| Compound | Space group | System | Functional | Remark | Result | experiment |
|---|---|---|---|---|---|---|
| ordered AlP0.25Sb0.75 | Pmm2 | (001) in-plane biaxial strain of +2% | PBE+D3 | - | E_strained − E_unstrained 5.910 meV per atom; half-trace of the in-plane stress tensor (compression negative) 1.705 GPa | - |
| CaMgAgN | F-43m | - | hybrid DFT (HSE06) | doubtful: the gap is so narrow that the bands may be crossed or inverted | calculated electronic band gap 0.10 eV | - |
| SnMoO5 (tin molybdenum oxide) | Amm2 | - | SevenNet-l3i5 (machine-learned potential) | - | average volume per atom 14.5 Å³/atom | - |
| MgGdGa intermetallic | P-62m | - | SevenNet-0 (machine-learned potential) | - | average volume per atom 23.3 Å³/atom | - |
| Al | Fm-3m | at 4.5 GPa | r2SCAN+D4 | - | DOS within ~0.2 eV of EF 0.326 states/eV per atom; average band velocity magnitude at EF 15.58 10⁵ m/s | - |
| Ag4CuPdIn2 intermetallic | Pmm2 | - | vdW-DF-C09 | - | average volume per atom 17.0 Å³/atom | - |
| Ti3Ta3Al2C4 (titanium tantalum aluminum carbide) | P-3m1 | (11-20) in-plane biaxial strain of -1.6% | optB88-vdW | - | calculated electronic band gap 0.00 eV | - |
| Nb2 S7 Se1 W2 | Pm | uniaxial [100] strain of -2.4% | PBE+D3(BJ) | doubtful | DOS within ~0.4 eV of EF 0.449 states/eV per atom | - |
| In7N2P3As2 | Cm | -1% biaxial strain in the (010) plane | MACE-MPA-0+D3(BJ) (machine-learned potential) | - | average volume per atom 22.8 Å³/atom | - |
| PdNiAg2 intermetallic | Pmmm | (010) in-plane biaxial strain of -0.8% | RPBE | doubtful | DOS within ~0.2 eV of EF 0.965 states/eV per atom; electron spin polarization in an energy window around EF -57.97 % | - |
| ReVS2Se2 | P-6m2 | - | DFT (LDA) | doubtful: it includes the strain energy of another functional's geometry | enthalpy of formation -0.64 eV per atom | - |
| IrPt2PdSi4 (iridium platinum palladium silicide) | Pm | - | DFT (PBEsol) | - | DOS within ~0.2 eV of EF 0.240 states/eV per atom | - |
| RbAsF6 | R-3 | - | DFT (PBEsol) | without LO-TO splitting | highest phonon wavenumber at q = 0 (without LO–TO splitting) 654 1/cm | - |
| BaCaTi2O6 | Pm | - | DFT (PBEsol) | - | a-axis length 3.887 Å; length of lattice vector b 5.568 Å; c-axis length 5.620 Å; ρ 5.040 g/cc; mean distance to the closest neighbouring atom 2.023 Å; lattice parameter β (conventional cell) 90.03 deg | - |
| PtAgCuAl intermetallic | Pmmm | +2% (001) biaxial strain, out-of-plane dimension fixed | SCAN | - | calculated electronic band gap 0.00 eV | - |
| Al1 As1 Ga1 P1 | Cm | - | PET-OMat-S (machine-learned potential) | - | average volume per atom 22.2 Å³/atom | - |
| cubic perovskite NaTaO3 | - | uniaxial [001] strain of +1.5% | hybrid DFT (HSE06) | - | calculated minimum direct energy gap 4.352 eV | unstrained NaTaO3 (perovskite, Pnma): band gap = 4.0 eV (powder, solid-state synthesis at 850 °C) |
| MgZnHf2O6 (magnesium zinc hafnium oxide) | R3 | (0001) in-plane biaxial strain of -2.4% | DFT (PBEsol) | - | average volume per atom 11.1 Å³/atom | - |
| Pb2ZrHfO6 (lead zirconium hafnium oxide) | P4mm | - | SevenNet-l3i5 (machine-learned potential) | - | lowest optical-branch frequency at the BZ center (negative for an imaginary mode) -48.96 1/cm | - |
| Pb2TiSnO6 (lead titanium tin oxide) | Fm-3m | uniaxial [110] strain of -1% | DFT (PBE) | doubtful | conduction-band effective mass 0.31 m_e | - |
| Al1 Ga3 P3 Sb1 | Pmm2 | fixed Ga3AlAs3Sb cell | HSE06+D3(BJ)-ATM | - | calculated minimum direct energy gap 1.444 eV | - |
| HgZnPt2F12 (mercury zinc platinum fluoride) | P-1 | - | DFT (PBEsol) | without LO-TO splitting | highest phonon wavenumber at q = 0 (without LO–TO splitting) 617 1/cm | - |
| h-BN | P63/mmc | -2% biaxial strain in the (0001) plane | rVV10 | - | E_strained − E_unstrained 24.92 meV per atom; half-trace of the in-plane stress tensor (compression negative) -22.91 GPa | - |
| ordered Sn0.1Ge0.9 | Cm | - | DFT (PBEsol) | - | enthalpy of formation 0.02 eV per atom | - |